Computed values

Q: What does r²SCANh give for smirnite (Bi2O2(TeO3))?
A: The ε_inf is 4.74, the lowest optical phonon frequency at Γ is 32 cm⁻¹ and the wavenumber of the highest vibrational mode at the Brillouin zone center with TO–LO splitting is 790 cm⁻¹.

Q: What does DFT (r2SCAN) give for ordered GaTe0.25Se0.75 (Cm, #8)?
A: The ε_inf is 7.28.

Q: What does r²SCANh give for SrO3 (Aea2, #41)?
A: The ε_inf is 2.74, the lowest optical phonon frequency at Γ is 63 cm⁻¹ and the wavenumber of the highest vibrational mode at the Brillouin zone center with TO–LO splitting is 949 cm⁻¹.

Q: What does r²SCANh give for Ga2SiS (I-42d, #122)?
A: The ε_inf is 9.55, the lowest optical phonon frequency at Γ is 87 cm⁻¹ and the wavenumber of the highest vibrational mode at the Brillouin zone center with TO–LO splitting is 424 cm⁻¹.

Q: What does DFT (r2SCAN) give for La3Ga5SnO14 (P3, #143)?
A: The ε_inf is 3.80, the lowest optical phonon frequency at Γ is 29 cm⁻¹, the wavenumber of the highest vibrational mode at the Brillouin zone center with TO–LO splitting is 756 cm⁻¹ and the mean polar phonon frequency is 38 cm⁻¹.

Q: What does r²SCANh give for Pb3O4 (P42/mbc)?
A: The ε_inf is 4.95.

Task: estimate the PBE0 result for Li2PbHfF8 (I-4, #82).
Answer: ε_inf 2.43, lowest optical phonon frequency at Γ 67 cm⁻¹ and wavenumber of the highest vibrational mode at the Brillouin zone center with TO–LO splitting 549 cm⁻¹

Task: estimate the r²SCANh result for strontium gallium tantalate (I4/m, #87).
Answer: ε_inf 4.00, lowest optical phonon frequency at Γ 27 cm⁻¹ and wavenumber of the highest vibrational mode at the Brillouin zone center with TO–LO splitting 871 cm⁻¹

Q: What does r²SCANh give for LuGaO3 (P63cm)?
A: The ε_inf is 3.79, the lowest optical phonon frequency at Γ is 77 cm⁻¹ and the wavenumber of the highest vibrational mode at the Brillouin zone center with TO–LO splitting is 733 cm⁻¹.

Q: What does DFT (r2SCAN) give for CuGaGeS4 (I-4, #82)?
A: The ε_inf is 6.85, the lowest optical phonon frequency at Γ is 96 cm⁻¹, the wavenumber of the highest vibrational mode at the Brillouin zone center with TO–LO splitting is 411 cm⁻¹ and the maximum principal static relative permittivity is 10.2.

Q: What does r²SCANh give for Ag2InGaO4 (C2/m, #12)?
A: The ε_inf is 4.99, the lowest optical phonon frequency at Γ is 71 cm⁻¹ and the wavenumber of the highest vibrational mode at the Brillouin zone center with TO–LO splitting is 675 cm⁻¹.

Q: What does HSE06, on the structure from r²SCAN+U give for Ba2Mo3O10 (C2/m, #12)?
A: The ε_inf is 5.68.

Task: estimate the HSEsol result for Ba3SeO6 (C2/m, #12).
Answer: ε_inf 3.80, lowest optical phonon frequency at Γ 55 cm⁻¹ and wavenumber of the highest vibrational mode at the Brillouin zone center with TO–LO splitting 745 cm⁻¹

Task: estimate the HSE06, on the structure from r²SCAN+U result for Ba9Ca3La4Fe8O30 (P1, #1).
Answer: ε_inf 4.13

Q: What does HSE06+D3 give for chalcopyrite lithium gallium ditelluride (I-42d, #122)?
A: The ε_inf is 6.56, the lowest optical phonon frequency at Γ is 48 cm⁻¹ and the wavenumber of the highest vibrational mode at the Brillouin zone center with TO–LO splitting is 380 cm⁻¹.

Q: What does DFT (r2SCAN) give for Ba3Lu4O9 (R3)?
A: The ε_inf is 4.00, the lowest optical phonon frequency at Γ is 32 cm⁻¹ and the wavenumber of the highest vibrational mode at the Brillouin zone center with TO–LO splitting is 673 cm⁻¹.

Q: What does DFT (r2SCAN) give for TiSnO4 (I41md, #109)?
A: The ε_inf is 5.36, the lowest optical phonon frequency at Γ is 79 cm⁻¹, the wavenumber of the highest vibrational mode at the Brillouin zone center with TO–LO splitting is 779 cm⁻¹ and the mean polar phonon frequency is 95 cm⁻¹.

Q: What does hybrid DFT (HSE06) give for barium digermanate (Cmce, #64)?
A: The ε_inf is 3.59, the lowest optical phonon frequency at Γ is 43 cm⁻¹ and the wavenumber of the highest vibrational mode at the Brillouin zone center with TO–LO splitting is 907 cm⁻¹.

Task: estimate the HSE06, on the structure from r²SCAN result for Li3V4O12 (P1, #1).
Answer: ε_inf 5.17

Q: What does HSE06, on the structure from r²SCAN give for LaZr9O20 (P1)?
A: The ε_inf is 4.83.

Q: What does HSE06, on the structure from r²SCAN+rVV10 give for Gd3AlO6 (Cmc21, #36)?
A: The ε_inf is 3.69.

Task: estimate the DFT (r2SCAN) result for Sc3Al5O12 (Ia-3d, #230).
Answer: ε_inf 3.70, lowest optical phonon frequency at Γ 134 cm⁻¹, wavenumber of the highest vibrational mode at the Brillouin zone center with TO–LO splitting 926 cm⁻¹ and mean polar phonon frequency 202 cm⁻¹

Task: estimate the HSE06, on the structure from r²SCAN+U result for tetragonal cupric chromite (I41/amd, #141).
Answer: ε_inf 5.36

Task: estimate the HSE06, on the structure from r²SCAN+U result for LiNiPO4 (Pnma).
Answer: ε_inf 2.98

Q: What does HSE06, on the structure from r²SCAN+U give for Cs2CoSiO4 (Cmc21)?
A: The ε_inf is 2.88.

Task: estimate the HSEsol result for LHO pyrochlore.
Answer: ε_inf 4.11, lowest optical phonon frequency at Γ 55 cm⁻¹ and wavenumber of the highest vibrational mode at the Brillouin zone center with TO–LO splitting 775 cm⁻¹

Q: What does hybrid DFT (HSE06) give for CaGeTe2 (R-3m)?
A: The ε_inf is 11.43, the lowest optical phonon frequency at Γ is 48 cm⁻¹ and the wavenumber of the highest vibrational mode at the Brillouin zone center with TO–LO splitting is 223 cm⁻¹.

Q: What does r²SCANh give for Y2O2(O2) (C2/m, #12)?
A: The ε_inf is 3.70, the lowest optical phonon frequency at Γ is 140 cm⁻¹ and the wavenumber of the highest vibrational mode at the Brillouin zone center with TO–LO splitting is 946 cm⁻¹.

Task: estimate the r²SCANh result for disodium ditungstate (Cmc21, #36).
Answer: ε_inf 4.06, lowest optical phonon frequency at Γ 27 cm⁻¹ and wavenumber of the highest vibrational mode at the Brillouin zone center with TO–LO splitting 994 cm⁻¹

Q: What does r²SCANh give for Bi2Te2O5(TeO3)2 (P21/c, #14)?
A: The ε_inf is 4.72, the lowest optical phonon frequency at Γ is 22 cm⁻¹ and the wavenumber of the highest vibrational mode at the Brillouin zone center with TO–LO splitting is 794 cm⁻¹.

Q: What does DFT (r2SCAN) give for ν-dysprosium orthoborate?
A: The ε_inf is 3.39, the lowest optical phonon frequency at Γ is 80 cm⁻¹ and the wavenumber of the highest vibrational mode at the Brillouin zone center with TO–LO splitting is 1486 cm⁻¹.

Task: estimate the DFT (r2SCAN) result for Cu2BeSiTe4 (I-4).
Answer: ε_inf 10.47